Computed values

We ran DFT (PBEsol) on a silver substitutional on mercury (Ag(Hg)) (next to 3 Sb) in BiHg2K2Sb [P-6m2, #187] (substitution level 1/8) (remark: doubtful: the moment doesn't fit the electron count, so bands are partly filled on this k-mesh) and found that its M_tot per cell is 0.508 Bohr magnetons and its largest single-site spin moment (m_max) is 0.040 Bohr magnetons.
We ran DFT-LDA on Cl substituting for S in a sheet of MoS2 (7.14% Cl) (remark: doubtful: the moment doesn't fit the electron count, so bands are partly filled on this k-mesh) and found that its M_tot per cell is 0.556 Bohr magnetons and its largest single-site spin moment (m_max) is 0.140 Bohr magnetons.
We ran DFT-LDA on a bismuth substitutional on lead (Bi(Pb)) in PbRb2Cl6 [Fm-3m, #225] (substitution level 1/4) (remark: doubtful: the moment doesn't fit the electron count, so bands are partly filled on this k-mesh) and found that its M_tot per cell is 0.723 Bohr magnetons and its largest single-site spin moment (m_max) is 0.105 Bohr magnetons.
When a thallium substitutional on mercury (Tl(Hg)) (next to 4 Se) in Zn4Hg2Se5Te [P3m1, #156] (25% Tl substitution) is calculated with r2SCAN+D3(BJ) (remark: doubtful: the moment doesn't fit the electron count, so bands are partly filled on this k-mesh), the M_tot per cell is 0.824 Bohr magnetons and the largest single-site spin moment (m_max) is 0.146 Bohr magnetons.